Simulation summary

| compound | space group | theory | ρ [g cm⁻³] | formation energy with respect to competing phases [meV atom⁻¹] | cohesive energy [eV per atom] |
|---|---|---|---|---|---|
| Zn3CdSe4 | I-42m | r²SCAN | 5.37 | 8 | 2.77 |